First-principles data

When Fe₇V₃O₁₆ (iron vanadium oxide) (Cm) is calculated with r²SCAN+U, the density is 4.76 g/cm³ and the energy above competing phases is 68 meV/atom.
When MgGaZrN₃ (magnesium gallium zirconium nitride) (R3m) is calculated with r2SCAN meta-GGA, the density is 5.43 g/cm³, the energy above competing phases is 93 meV/atom and the cohesive energy is 5.30 eV/atom.
When B₃₄O₉S₂₈ (R3) is calculated with r²SCAN+rVV10, the density is 2.41 g/cm³, the energy above competing phases is 28 meV/atom and the cohesive energy is 5.49 eV/atom.
We ran r²SCAN+rVV10 on SbS₂F₆ (P-1) and found that its density is 3.70 g/cm³, its energy above competing phases is -4 meV/atom and its cohesive energy is 3.47 eV/atom.
We ran r2SCAN meta-GGA on Ti₂MnFeRuCu (P4/nmm) and found that its density is 7.57 g/cm³ and its states at Fermi level is 0.381 per eV per atom.
We ran r2SCAN meta-GGA on SrTiO (strontium titanium oxide) (Pmma) and found that its density is 4.83 g/cm³, its energy above competing phases is 78 meV/atom, its cohesive energy is 5.03 eV/atom and its states at Fermi level is 0.35 per eV per atom.
When Ni3GeO5 (P21) is calculated with r²SCAN+U, the density is 5.40 g/cm³ and the energy above competing phases is 167 meV/atom.
We ran r2SCAN meta-GGA on Ag₂NbO₃ (silver niobium oxide) (P-1) and found that its density is 6.74 g/cm³, its energy above competing phases is 15 meV/atom, its cohesive energy is 5.18 eV/atom and its states at Fermi level is 0.04 per eV per atom.
We ran r2SCAN meta-GGA on BaSr₂MoSe₆ (barium strontium molybdenum selenide) (P1) and found that its density is 4.86 g/cm³, its energy above competing phases is 77 meV/atom and its cohesive energy is 4.23 eV/atom.
We ran r2SCAN meta-GGA on Zr2TiO6 (P21/c) and found that its density is 5.27 g/cm³, its energy above competing phases is 20 meV/atom and its cohesive energy is 7.26 eV/atom.
We ran r2SCAN meta-GGA on LiZnTiF₇ (lithium zinc titanium fluoride) (R3) and found that its density is 2.37 g/cm³, its energy above competing phases is 84 meV/atom and its cohesive energy is 4.59 eV/atom.
We ran r2SCAN meta-GGA on SrCa₄Si₂ (strontium calcium silicide) (I4/mmm) and found that its density is 2.09 g/cm³, its energy above competing phases is 22 meV/atom, its cohesive energy is 3.23 eV/atom and its states at Fermi level is 0.19 per eV per atom.
We ran r²SCAN+U on TiTcO₄ (titanium technetium oxide) (P-42₁m) and found that its density is 5.39 g/cm³ and its energy above competing phases is 6 meV/atom.
We ran r2SCAN meta-GGA on the Ba-Ni-Al compound BaNi₂Al (Cmmm) and found that its density is 5.34 g/cm³, its cohesive energy is 3.94 eV/atom and its states at Fermi level is 0.683 per eV per atom.
We ran r2SCAN meta-GGA on the Th-Pt-Cd compound Th₂Pt₂Cd (P4/mbm) and found that its density is 13.38 g/cm³, its energy above competing phases is -31 meV/atom, its cohesive energy is 5.97 eV/atom and its states at Fermi level is 0.70 per eV per atom.
When CrVO₃ (chromium vanadium oxide) (R3c) is calculated with r²SCAN+U, the density is 5.05 g/cm³ and the energy above competing phases is 8 meV/atom.
We ran r2SCAN meta-GGA on Cr₂InAs₃ (chromium indium arsenide) (P-6m2) and found that its density is 6.56 g/cm³, its energy above competing phases is 102 meV/atom, its cohesive energy is 3.29 eV/atom and its states at Fermi level is 0.27 per eV per atom.
We ran r2SCAN meta-GGA on the Zr-Pt-Pb compound ZrPtPb (F-43m) and found that its density is 12.13 g/cm³, its energy above competing phases is -75 meV/atom and its cohesive energy is 5.60 eV/atom.
We ran r2SCAN meta-GGA on NdYSc₂O₆ (neodymium yttrium scandium oxide) (R3) and found that its density is 5.33 g/cm³ and its energy above competing phases is 42 meV/atom.
When Zr₂Ge₃ (zirconium germanide) (C222₁) is calculated with r2SCAN meta-GGA, the density is 7.12 g/cm³, the energy above competing phases is 54 meV/atom, the cohesive energy is 5.28 eV/atom and the states at Fermi level is 0.13 per eV per atom.
We ran r²SCAN+rVV10 on Au₄Cd₃Si (gold cadmium silicide) (I4/mmm) and found that its density is 12.33 g/cm³, its cohesive energy is 2.99 eV/atom and its states at Fermi level is 0.283 per eV per atom.
We ran r²SCAN+rVV10 on GaC₃N₅ (Pmmn) and found that its density is 3.29 g/cm³, its energy above competing phases is 150 meV/atom and its cohesive energy is 5.60 eV/atom.
When CuPd2F6 (Pbca) is calculated with r2SCAN meta-GGA, the density is 5.99 g/cm³, the energy above competing phases is 9 meV/atom and the cohesive energy is 3.47 eV/atom.
We ran r²SCAN+rVV10 on Mo3CoP4 (P-6m2) and found that its density is 7.15 g/cm³, its energy above competing phases is 1 meV/atom, its cohesive energy is 5.33 eV/atom and its states at Fermi level is 0.33 per eV per atom.
We ran r2SCAN meta-GGA on Pd6BiSe2 (I4mm) and found that its density is 10.02 g/cm³, its energy above competing phases is 61 meV/atom, its cohesive energy is 3.78 eV/atom and its states at Fermi level is 0.64 per eV per atom.
We ran r²SCAN+rVV10 on 2H-NbTe₂ and found that its density is 7.02 g/cm³, its cohesive energy is 4.47 eV/atom and its states at Fermi level is 0.471 per eV per atom. In the lab, NbTe2 (C2/m) shows a density of 7.6 g/cm³.
When AgTaSb₂S₆ (Pmc2₁) is calculated with r²SCAN+rVV10, the density is 5.22 g/cm³ and the cohesive energy is 4.08 eV/atom.
We ran r2SCAN meta-GGA on KTi22N22 (P4/mmm) and found that its density is 4.79 g/cm³, its energy above competing phases is 63 meV/atom, its cohesive energy is 6.49 eV/atom and its states at Fermi level is 0.40 per eV per atom.
We ran r2SCAN meta-GGA on ZnHfO3 (P21) and found that its density is 8.36 g/cm³, its energy above competing phases is 43 meV/atom and its cohesive energy is 6.16 eV/atom.
We ran r²SCAN+rVV10 on Ti₂VTeSe₄ (P-1) and found that its density is 5.71 g/cm³, its energy above competing phases is 49 meV/atom, its cohesive energy is 4.64 eV/atom and its states at Fermi level is 0.07 per eV per atom.
When Nb₃Si₂ (niobium silicide) (P4/mbm) (treated as non-magnetic) is calculated with r2SCAN meta-GGA, the density is 7.01 g/cm³, the cohesive energy is 6.43 eV/atom and the states at Fermi level is 0.658 per eV per atom.
When SrCu₂F₆ (strontium copper fluoride) (Pbcn) is calculated with r2SCAN meta-GGA, the density is 4.55 g/cm³, the energy above competing phases is 21 meV/atom and the cohesive energy is 4.28 eV/atom.